According to r2SCAN+D3(BJ), Cl substituting for Ge in B20 RuGe (P213) (1 in 16) has a theoretical energy of the lowest unoccupied state relative to the highest occupied state of 0.000 eV.
At the HLE16 level, the (110) surface of In$_2$KClBr$_2$ (I4/mmm) (9.6 Å thick film) shows a CBM depth below vacuum of 2.46 eV.
At the r2SCAN level, the point defect He$_{i}$ (q = 0) in Ti$_2$Ba$_2$O$_5$ (P4/mmm) (simulation box of 36 atoms) shows a density of electronic states g(E) within roughly 0.4 eV on either side of the Fermi level of 0.362 states/eV per atom.
According to PBEsol, the (100) surface of BaHAt (P4/nmm) (11.8 Å thick film) has a γ$_{surf}$ of 0.38 J/m².
According to r2SCAN, the (001) surface of BiFeSc$_4$ (C2/c) (7.7 Å thick film) has a mean NN distance of 2.567 Å, a z$_{max}$ − z$_{min}$ of the slab's atomic positions of 6.755 Å and a separation of the closest pair of atoms of 2.375 Å.
At the r2SCAN level, Ca substituting for Ba (next to 3 O) in Ba6IrO2 (C2/m) (1 in 18) shows a lattice parameter a of 14.95 Å, a unit cell dimension b of 4.391 Å, a c-axis lattice parameter of 12.16 Å, an average distance from the dopant site to its 3 nearest neighbors of 2.259 Å and a change in average atomic volume of -2.374 %.
At the PBEsol level, the (010) surface of FeTa2O6 (C2/m) (7.5 Å film) shows a magnetic moment of 0.44 μ_B/atom.
At the PBEsol level, CdLiCsSe$_2$ (I$\bar{4}$m2) shows a cell volume per atom of 27.6 Å3/atom.
According to HSEsol, the (001) surface of Au$_3$Pd$_2$La$_2$ (C2/m) (13.4 Å thick film) has a vacuum work function of 4.38 eV.
According to HISS, the point defect Vac$_{Ba}$ (q = 0) (site 1 of 2) in Sn$_2$LaBa$_3$O$_9$ (P$\bar{3}$m1) (simulation box of 30 atoms) has a density of electronic states g(E) within roughly 0.4 eV on either side of the Fermi level of 0.620 states/eV per atom.
At the r2SCAN level, Ni3CoPt2 (Pm) shows a density of electronic states g(E) within roughly 0.4 eV on either side of the Fermi level of 0.925 states/eV per atom, a near-E$_F$ spin polarization of -63.90 %, a max. atomic spin moment m$_s$ of 2.087 μ_B and a mixing energy relative to NiPt and NiCo in the P2/m structure of -4.475 meV per atom.
According to LMBJ, NiCdRbCsF$_6$ (F$\bar{4}$3m) (remark: not the ground state) has a max. atomic spin moment m$_s$ of 1.882 μ_B.
At the r2SCAN level, AlLa$_6$Sb$_2$ (P$\bar{6}$2m) shows a lattice parameter a of 8.610 Å, a c-axis lattice parameter of 4.575 Å, a mass density of 6.241 g/cm^3, a mean NN distance of 3.264 Å and a separation of the closest pair of atoms of 3.117 Å.
At the TASK level, the (110) surface of AuMgSr$_2$ (P4/mmm) (16.1 Å thick film) shows a vacuum work function of 1.88 eV.
According to HSE03, the (11$\bar{2}$0) surface of AlPdSrBa (R3m) (11.0 Å thick film) (remark: doubtful: it includes the strain energy of another functional's geometry) has a γ$_{surf}$ of 0.53 J/m².
According to r2SCAN, the point defect Ti$_{Hf}$ (next to 1 Hf, 12 Mn and 3 Nb) in Mn$_8$NbHf$_3$ (P3m1) (1 out of 9) (remark: doubtful) has a density of electronic states g(E) within roughly 0.4 eV on either side of the Fermi level of 0.804 states/eV per atom, a near-E$_F$ spin polarization of -0.16 %, a total magnetic moment per cell of 24.68 μ_B and a max. atomic spin moment m$_s$ of 3.128 μ_B.
According to vdW-DF-cx, the point defect Sn$_{Co}$ in L12 Co$_3$Ta (Pm$\bar{3}$m) (1 out of 24) has a density of electronic states g(E) within roughly 0.4 eV on either side of the Fermi level of 0.979 states/eV per atom.
According to HSE06+D3(BJ), the point defect B$_{Si}$ in SiSSe (C2/m) (1 out of 12) has a theoretical width of the largest electronic gap close to E$_F$ of 2.513 eV, a total magnetic moment per cell of 1 μ_B and a max. atomic spin moment m$_s$ of 0.201 μ_B.
According to PET-OMat-S (machine-learned potential), Re substituting for Mn in MnFe4B2P (Fmmm) (1 in 4) has an energy of substitution of 1.62 eV.
At the LDA level, the point defect Cd$_{Bi}$ in BiZr$_2$As (P6$_3$/mmc) (1 out of 8) shows a density of electronic states g(E) within roughly 0.4 eV on either side of the Fermi level of 0.470 states/eV per atom.
According to r2SCAN, the (100) surface of UO3 (P212121) (13.0 Å film) has an ionisation energy of 7.18 eV.
According to PBEsol, AgBa$_6$N (R$\bar{3}$) has a density of electronic states g(E) within roughly 0.4 eV on either side of the Fermi level of 1.159 states/eV per atom.
At the HSE12 level, the (10$\bar{1}$0) surface of Bi$_2$ZnSr$_6$ (P$\bar{6}$2m) (15.3 Å thick film) shows a density of electronic states g(E) within roughly 0.2 eV on either side of the Fermi level of 0.393 states/eV per atom.
According to HSE06, a neutral As-on-Hg antisite (site 3 of 4) in CdHg4As2I4 (P21) (44-atom cell, from the pure elements) (remark: doubtful: it includes the strain energy of another functional's geometry) has a formation energy of 2.13 eV.